Simulation summary

MnCoBe₂ (space group Fm-3m) by DFT-r2SCAN -> enthalpy of formation -0.22 eV atom⁻¹